Calculated properties

r²SCAN-D4/SMD//B3LYP-D4 run on cleavage of the Si–Br bond by water, assisted by H₃PO₄, in the Si(SiH₃)₃–Br cluster model of halogen-etched silicon in aqueous solution, 3 further explicit waters, etchant at 1 mol/L, associative path (remark: this method missed its lab check; the change with temperature is unreliable; another of the molecules may react from a side branch more easily; rough, as its top isn't a saddle) finished: per-bond log10 TST rate (rate in s⁻¹) for 1 M etchant at T = 80 °C = 5.8, per-bond log10 TST rate (rate in s⁻¹) for 1 M etchant at T = 160 °C = 5.3
r²SCAN-D4/SMD//B3LYP-D4 run on the aqueous cleavage of the Zn-O bond of Zn(OH)(H2O)2-OZn(OH)(H2O)2 (a cluster model of an oxide of In, Ga, Zn or Sn, such as IGZO or ITO) by HBr, 3 further explicit waters, etchant at 1 mol/L, its parts already together, a path on which the metal first binds the new group (remark: this method missed its lab check; the change with temperature is unreliable; the metal has fewer neighbors than in many solids, so may react far more easily than its film; the metal may hold too few waters; ωB97M-V's barriers on metals are below measured ones; forms with a further bridge, which can be much lower, were left out) finished: base-10 logarithm of the per-bond Eyring rate in s⁻¹ at 80 °C and a pre-associated etchant concentration of 1 mol L⁻¹ = 6.3
ωB97M-V/C-PCM//B3LYP-D4 run on the aqueous cleavage of the In-N bond of In(NH2)2(NH3)-NHIn(NH2)2(NH3) (a cluster model of InN) by acid hydrolysis with H3O⁺, 3 further explicit waters, etchant at 1 mol/L, hydrolysis (remark: this method missed its lab check; the change with temperature is unreliable; the metal has fewer neighbors than in many solids, so may react far more easily than its film; the metal may hold too few waters; ωB97M-V's barriers on metals are below measured ones; forms with a further bridge, which can be much lower, were left out) finished: per-bond log10 TST rate (rate in s⁻¹) for 1 M etchant at T = 80 °C = 1.4, per-bond log10 TST rate (rate in s⁻¹) for 1 M etchant at T = 160 °C = 3.4
DLPNO-CCSD(T)/CBS//B3LYP-D4 plus ωB97M-V/SMD solvation run on aqueous cleavage of the Si-O bond of Si(OH)2F-OH by two HF, 3 further explicit waters, etchant at 1 mol/L, its parts already together, associative path (remark: this method missed its lab check; the change with temperature is unreliable) finished: base-10 logarithm of the per-bond Eyring rate in s⁻¹ at 80 °C and a pre-associated etchant concentration of 1 mol L⁻¹ = 3.4
ωB97M-V/C-PCM//B3LYP-D4 run on aqueous-phase reaction of HF plus HCl with the low-k SiCOH model cluster Si(OSiH₃)(CH₃)₂–OSiH₃ that breaks the Si–O bond, 3 further explicit waters, etchant at 1 mol/L, its parts already together, associative path (remark: this method missed its lab check; the change with temperature is unreliable) finished: base-10 logarithm of the per-bond Eyring rate in s⁻¹ at 80 °C and a pre-associated etchant concentration of 1 mol L⁻¹ = -0.8
LC-ωPBE-D3(BJ)/SMD//B3LYP-D4 run on water attack on cluster-modeled SiGe (SiH₂(GeH₃)-GeH₃) with Si-Ge bond rupture in aqueous solution, no further explicit waters, etchant at 1 mol/L, direct path with no adduct (remark: this method missed its lab check; the change with temperature is unreliable; ωB97M-V's barriers for Ge and SiGe are far above those from measured etch rates) finished: log10 of the per-bond transition state theory rate in s⁻¹ at 80 °C in pure H2O = -14.5, log10 of the per-bond transition state theory rate in s⁻¹ at 160 °C in pure H2O = -10.2
LC-ωPBE-D3(BJ)/SMD//B3LYP-D4 run on the aqueous cleavage of the Si-C bond of SiF3-C≡CH (a cluster model of a low-k film, as made or after a plasma) by water, 3 further explicit waters, in pure water, associative path (remark: this method missed its lab check; the change with temperature is unreliable) finished: log10 of the per-bond transition state theory rate in s⁻¹ at 80 °C in pure H2O = 0.0, log10 of the per-bond transition state theory rate in s⁻¹ at 160 °C in pure H2O = 1.0
DLPNO-CCSD(T)/CBS//B3LYP-D4 plus ωB97M-V/SMD solvation run on Ge-H bond cleavage in GeH₂(SiH₃)-H (a cluster model of SiGe) by F⁻ in aqueous solution, 3 further explicit waters, etchant at 1 mol/L, direct path with no adduct (remark: this method missed its lab check; ωB97M-V's barriers for Ge and SiGe are far above those from measured etch rates) finished: per-bond log10 TST rate (rate in s⁻¹) for 1 M etchant at T = 25 °C = -19.8